{"formula": "rhombohedral Ni3IrLu2", "sg": "R-3m", "xc": "DFT (PBEsol)", "average DOS within approximately ±0.2 eV of the Fermi level [states/eV per atom]": 0.918}
{"formula": "tetragonal Zn2La3Sr", "sg": "P4/mmm", "xc": "HSE06 hybrid DFT", "average DOS within approximately ±0.2 eV of the Fermi level [states/eV per atom]": 1.003}
{"formula": "orthorhombic Eu4SSe2Te", "sg": "Cmmm", "xc": "DFT (PBEsol)", "average DOS within approximately ±0.2 eV of the Fermi level [states/eV per atom]": 1.722, "spin polarization near the Fermi level [%]": 93.94, "GH [GPa]": 34.82, "isotropic Young's modulus in the Voigt–Reuss–Hill (VRH) scheme [GPa]": 84.53, "largest on-site spin moment [μ_B]": 6.773, "Poisson's ratio (Voigt–Reuss–Hill average)": 0.214}
{"formula": "tetragonal Ag2Hf", "sg": "P4/nmm", "xc": "DFT (PBEsol)", "remark": "doubtful", "average DOS within approximately ±0.2 eV of the Fermi level [states/eV per atom]": 0.361}